Calculated properties

Compound & Symmetry & System & Theory & Remark & Result \\
\hline
amorphous-phase Ga$_2$O$_3$ & - & Ga atom (neighbours O at 1.83, 1.85, 1.86 and 1.88 Å; nearest metal Ga at 2.92 Å), defect-free, melt-quenched sample 5 & LAK ΔSCF on r2SCAN geometries & not checked against measurements; a learned potential made the glass & core-electron binding energy shift ΔCEBE of Ga 2p from the Ga mean in the defect-free film 0.39 eV \\
gas-phase reaction Mo(cyclo[CH2CHCHCHCHCHCH])(CO)2 + Si(OH)(CH3)(OSiH3)2 → MoH(cyclo[CH2CHCHCHCHCHCH])(OSi(CH3)(OSiH3)2)(CO)2 & - & second reactant: a molecular model of a silanol beside a methyl; surface modeled: a low-k organosilicate & ωB97X-D3(BJ) & - & q$_{Hirshfeld}$(Mo) in the first reactant 0.37 e; r(H-O) for the reacting bond of reactant 2 0.96 angstrom; Mayer bond order of the reacting H-O bond in the second reactant 0.93 \\
4H-silicon carbide & - & O-Sc pair (O$_{\mathrm{C}}$–Sc$_{\mathrm{Si}}$), at the h site of C and the k site of Si, spin moment 1 μB in charge state 0 and 0 μB in charge state -1 & HSE & such values missed their lab check & 0 K emission peak width (FWHM) for capture of a VBM hole by the -1 charge state 0.46 eV \\
clean α-Al$_2$O$_3$(0001) & - & Cl atom (in BCl2; bonded to B) of the adsorbed product of the step BCl3 → BCl2* + Cl*, areal coverage of 0.73 per square nanometer & PBEsol ΔSCF on r2SCAN+rVV10 geometries & not checked against measurements; the product may have lower forms & Cl 2p3/2 XPS chemical shift referenced to the Cl atom bonded to B in the free BCl$_3$ molecule -0.15 eV \\
(2×1) Ge(100) with one hydrogen atom chemisorbed on each atom of the surface dimers & - & etch step (*Ge)2(*GeH)GeH + NF2(g) → (*Ge)2(*GeH)Ge• + NHF2(g) (NF2• taking H), simulation cell of 1.28 nm² & HSE06-D3(BJ)//r2SCAN+rVV10 & its k-points omit Γ, so the gap may be too wide & slab LUMO energy vs. vacuum after reaction, with any gas-phase product removed -4.01 eV \\
oxygen vacancy with an added hydrogen atom near the interface of Al$_2$SiO$_5$ deposited on GaN(0001) & - & 1.1 Å deep in a-Al$_2$SiO$_5$ on N-face GaN (000$\bar{1}$), interface 2 & r²SCAN & one site in one model; a lower structure may be missing; the passivant doesn't stay bonded at the defect; includes a wider rearrangement of the stack; its depth differs with its charge; not checked against measurements & energy gain upon attaching an isolated hydrogen atom with the electron chemical potential at the VBM of GaN 4.71 eV; E$_{bind}$(H) (isolated-atom reference, exothermic positive, E$_F$ at midgap of GaN) 3.53 eV \\
aluminum nitride & - & Li-vacancy pair (Li$_{\mathrm{Al}}$–V$_{\mathrm{N}}$), charge +2, spin 1/2, about Cs symmetry, nucleus: N with 3 Al at 1.88 to 1.90 Å and 1 Li at 2.20 Å, with the most spin & r2SCAN on HSE06 geometries & - & ¹⁴N nuclear quadrupole coupling constant 4.69 MHz; net unpaired spin inside the atomic Voronoi polyhedron 0.621 electrons \\
hydroxylated bixbyite In2O3(111), with 3.4 bridging OH per nm² & - & O atom (in CH4GaO; bonded to H and Ga; accepting an H bond from O) of the adsorbed product of the step O-GaMe2* + H2O → O-GaMe(OH)* + CH4 (earlier: GaMe3 binds at O-H and loses Me as CH4), coverage 0.56 per nm² & HSE06 ΔSCF on r2SCAN+rVV10 geometries & its lab check passed, but had no case like this; the product may have lower forms & O 1s BE (vs. E$_{vac}$ of the adsorbate-free surface, one-point calibration to experiment) 536.04 eV; O 1s BE shift from the substrate signal 2.21 eV \\
Sn-substituted GaSb (F-43m, 3.12% Sn occupancy on the Ga site, 5.5×10²⁰ cm⁻³) & - & periodically repeated neutral impurity, at the pure host's r2SCAN+rVV10 lattice constants, SOC not included & r²SCAN & not checked against measurements & E$_F$ − E$_C$ (rigid-band approximation, undoped host at the same electron concentration) 0.544 eV; electronic density of states at E$_F$ from the undoped band structure, rigidly filled with the same number of conduction electrons 3e+21 per eV per cm³ \\
O dangling bond with one Si backbond near the interface of SiO$_2$ on Si$_{0.5}$Ge$_{0.5}$(001) pseudomorphic to Si & - & 5.3 Å into the amorphous SiO2 from interface 1, total charge 0, reaction: O-H + H′2 → O-H′ + HH′ & r²SCAN & one path at one site in one model; the reactants have a lower arrangement; the products have a lower arrangement; the same calculation in HSE06 missed its lab check & reaction energy, ΔE -0.06 eV \\
silicon carbodiimide nitride & Aea2 & Bi substitutional on Si & G0W0 from r2SCAN + r2SCAN relaxation energies & spin-orbit coupling matters here, and is left out; the carriers may be the host's own; a charge may not be stable; the host's gap may be too narrow; not converged with the cell's size; not checked against measurements & trap level E$_t$ − E$_v$ (-/2-) 5.83 eV \\
gallium on the hafnium site near the interface of a-HfO$_2$ on a-In$_3$GaZn$_2$O$_8$ & - & a-In$_3$GaZn$_2$O$_8$ side, 0.1 Å from interface 1, site with 6 O nearest neighbors & HSE & one site in one model; a metastable level; the glass itself may hold the carrier; this method missed its lab check & ε(0/-1) − E$_{VBM}$, a-In$_3$GaZn$_2$O$_8$ 0.93 eV; E$_{CBM}$(a-In$_3$GaZn$_2$O$_8$) − ε(0/-1) 1.33 eV; ε(0/-1) − E$_{VBM}$, a-HfO$_2$ 1.34 eV; E$_{CBM}$(a-HfO$_2$) − ε(0/-1) 4.21 eV \\
nitrogen on the oxygen site near the interface of a-Al$_2$O$_3$ on a-InGaZn$_4$O$_7$ & - & interface 1, depth 6.4 Å into a-InGaZn$_4$O$_7$, CN(Ga) = 1, CN(In) = 1, CN(Zn) = 2 & HSE & one site in one model; a metastable level; the glass itself may hold the carrier; includes a wider rearrangement of the stack; this method missed its lab check; includes rebonding & mass-weighted atomic displacement on charge capture or emission, ΔQ (+1/0) 10.9 amu^½ Å \\
monoclinic hafnium oxide & P2$_1$/c & vacancy-vacancy pair (V$_{\mathrm{O}}$–V$_{\mathrm{O}}$), O sites with 3 Hf ligands, mean bond length 2.08 Å, and 3 Hf ligands, mean bond length 2.08 Å, net spin moment 1 μB when the charge is +3 and 0 μB when it is +2 & HSE & the pair isn't bound at some charges; the host also self-traps holes; such barriers missed their lab check, and real ones can be far lower & classical thermal barrier for hole capture from the 1D configuration-coordinate model, starting charge state +2 2.32 eV; Marcus-theory energy barrier to hole capture, initial charge +2 1.49 eV \\
cubic zinc sulfide & - & P substitutional on S & r2SCAN with HSE06 band edges & a further charge may be stable; this method missed its lab check & highest thermodynamically stable charge state 0.00 e; lowest stable charge state -1 e \\
amorphous Ga-Zn oxide (Ga:Zn = 1:2) & - & O atom (neighbours Zn at 1.92 Å (which has 3 O), Zn at 1.95 Å (4 O), Zn at 1.97 Å (4 O), Zn at 2.10 Å (4 O); 2.84 Å from the defect) at an O vacancy holding one H (charge 0; as H on metal; the missing O was bonded to 4 Zn; nearest metals Zn at 1.5 Å, Zn at 1.6 Å, Zn at 1.8 Å, Zn at 2.4 Å and Zn at 3.5 Å) & r²SCAN & a learned potential made the glass; this form is never the stable one in HSE06 & s-like net spin within the atom's PAW radius 0.005 electrons; p component of the local spin magnetization in the PAW sphere 0.056 electrons \\
F-covered Ta(110) (3.3 F atoms per nm² on the terrace) & - & etch step *TaOF + *F → TaOF2(g) (the Ta is an adatom, and takes F from the terrace), surface area of 1.23 nm² per cell & r2SCAN+rVV10 & not checked against measurements; the open-shell product is less sure & overall barrier including desorption (largest rise from any state to a later one) 5.26 eV \\
gas-phase EI fragmentation pathway Co(OAc)$_3$ + e⁻ → [Co(OAc)$_2$]⁺ + OAc + 2e⁻ & - & - & B2GP-PLYP-D3(BJ)//ωB97X-D3(BJ) & not checked against measurements; an electronic state is unsure & 0 K thermochemical threshold energy 10.70 eV \\
the gas-phase ligand exchange BBr3 + Al(CH3)2Cl → BBr2Cl + Al(CH3)2Br & - & - & PBE0-D3(BJ)//ωB97X-D3(BJ) & not checked against measurements & 298 K reaction enthalpy -10.7 kJ mol⁻¹ \\
layered hexagonal polymorph of AlN (kept unbuckled) containing 8.33% silicon in its cation sublattice and 8.33% carbon in its anion sublattice & - & cell and ions relaxed to zero stress, single Al$_{44}$Si$_4$C$_4$N$_{44}$ SQS cell & LDA & not checked against measurements & lattice parameter a 3.266 angstrom; c 4.145 angstrom \\
bond-breaking step CH$_3$OH* → CH$_2$OH* + H* on iodine-precovered molybdenum (321), 6.3 I nm⁻² & - & in-plane cell area 1.11 nm² & harmonic transition-state theory on optB88-vdW//rev-vdW-DF2 & the same calculation in rev-vdW-DF2 missed its lab check on clean surfaces' barriers; the layer rearranges into a higher form than its reference, and a lower one may exist & lg(k$_{fwd}$/s⁻¹) at 200 °C 1.4; lg(k$_{fwd}$/s⁻¹) at 300 °C 3.3; lg(k$_{fwd}$/s⁻¹) at 400 °C 4.6; log10 of the reverse rate coefficient in s⁻¹ per surface site at 300 °C, for unit coverages of the reacting species 3.9; base-10 logarithm of the reaction probability per incident gas molecule at 300 °C, if not blocked by the layer -6.8 \\
amorphous InGaZnO_x (In/Ga/Zn molar ratio 3/1/1) & - & O atom (neighbours Ga at 1.85 Å (which has 5 O), Ga at 1.95 Å (6 O), In at 2.16 Å (5 O)), undefected host, quenched structure no. 8, broadening width 1 eV, energies corrected to reproduce the experimental peak in ZnO & LAK with a full core hole on r2SCAN geometries & not checked against measurements; a learned potential made the glass & X-ray absorption cross-section σ at O K-edge peak 1 of 4 0.98 Mb; σ$_{abs}$ at O K-edge peak 2 of 4 0.73 Mb; σ$_{abs}$ at the 3rd of 4 O K-edge peaks 0.60 Mb; O K-edge NEXAFS peak height (absolute cross section, 4th of 4 peaks) 0.64 Mb \\
monoclinic ZrO2 & P21/c & Hf on Zr's site next to interstitial O, charge -1, spin 1/2, about C1 symmetry, nucleus: O with 3 Zr at 2.05 to 2.16 Å, 2.51 Å from the atom with the most spin & HSE & this charge is never the stable one & ¹⁷O isotropic hyperfine coupling constant -8.52 MHz; ¹⁷O anisotropic HFCC A$_{aniso}$ (A∥ = A$_{iso}$ + 2A_aniso) -5.95 MHz; net unpaired spin inside the atomic Voronoi polyhedron 0.033 electrons; spin-up minus spin-down s occupation in the atom's PAW sphere 0.001 electrons; integrated p spin density inside the atomic PAW sphere 0.029 electrons \\
CC(O)CCO* → CC(C)O* + CO* on Ir(100) & - & - & rev-vdW-DF2 & - & stretched C–C distance of the dissociating bond in the transition state 1.90 angstrom; rigid-slab imaginary frequency at the first-order saddle point, given as a positive number 521 cm⁻¹; net QTAIM charge on the adsorbate in the transition state -0.77 e; ZPE correction to the forward barrier -0.05 eV \\
amorphous InGaZnO$_4$ cooled from the melt at 3 K/ps & - & O atom (bonded to 1 In, 1 Ga and 1 Zn; 2.86 Å from the defect) at an O vacancy with one H 2.9 Å away (charge -1; as H on metal; the missing O was bonded to 3 In; the metals nearest to the vacant site are In at 1.9 Å, In at 1.9 Å, In at 2.0 Å, Zn at 2.9 Å and Ga at 3.5 Å) & HSE06 on r2SCAN geometries & such values missed their lab check; a learned potential made the glass; metals trap two of the electrons, and in HSE06 such forms are almost never as stable as charge +1; includes a lasting rearrangement of the glass & nuclear quadrupole coupling constant C_Q of ¹⁷O 5.20 MHz \\
bare NiAl(110) & - & ordered monolayer of the phosphonic acid C4H11O3P (R-PO(OH)2 → RPO3* + H2, R = butyl), 3.46 molecules per nm², 2 per cell & rev-vdW-DF2 & this kind of calculation missed its lab check; such tilts were far too large; the molecules pull a cation off the surface, and may etch it & average tail tilt angle from the surface normal 56 ° \\
surface reaction CH$_2$NCH_ads → CHNCH_ads + H_ads on single-crystal Pt(111) & - & - & harmonic transition-state theory on rev-vdW-DF2 & this method missed its lab check on barriers & lg(k$_{fwd}$/s⁻¹) at 200 °C 6.0; lg(k$_{fwd}$/s⁻¹) at 300 °C 7.3; lg(k$_{fwd}$/s⁻¹) at 400 °C 8.2; log10 of the reverse rate coefficient in s⁻¹ per surface site at 300 °C, for unit coverages of the reacting species 7.0 \\
the aqueous cleavage of the Ge-O bond of Ge(OGeH3)2(OH)-OGeH3 (a cluster model of GeO2) by water & - & 3 further explicit waters, in pure water, an alternative to the lowest path found, associative path & r2SCAN-D4/SMD//B3LYP-D4 & this method missed its lab check & activation free energy at 25 °C (largest rise from the reactants or any earlier minimum) 46.6 kJ mol⁻¹ \\
gallium nitride & - & S substitutional on N, charge state +1, C_3v symmetry & RPBE at r2SCAN's lattice & - & mean S–Ga distance (defect S to 4 Ga neighbours) 2.251 angstrom \\
a-In-Ga-O (cation ratio In:Ga = 3:1) & - & O atom (bonded to 4 In; to 3 In without the defect; 3.42 Å from the defect) at interstitial H (charge -1; as H on metal; nearest metals In at 1.9 Å, In at 1.9 Å, In at 2.4 Å, In at 3.1 Å and In at 3.2 Å) & LAK on r2SCAN geometries & such values missed their lab check; a learned potential made the glass; usually not the lowest form at this charge & nuclear quadrupole coupling constant C_Q of ¹⁷O 3.24 MHz \\
amorphous InGaZnO_x (In/Ga/Zn molar ratio 1/3/6) & - & O atom (bonded to 1 Ga and 3 Zn at 1.81 to 2.36 Å), defect-free, melt-quenched sample 5 & r2SCAN with semicore states & such values missed their lab check; a learned potential made the glass & nuclear quadrupole coupling constant C_Q of ¹⁷O 4.15 MHz \\
the reaction Mo(NH3)P(PF3)3* → Mo(NH3)P(PF3)2* + PF3* on Mo/N-terminated β-Mo2N(001) & - & - & rev-vdW-DF2 & - & TS Mo···P distance (bond cleavage) 3.17 angstrom; rigid-slab imaginary frequency at the first-order saddle point, given as a positive number 97 cm⁻¹; net QTAIM charge on the adsorbate in the transition state -0.98 e; ZPE correction to the forward barrier -0.05 eV \\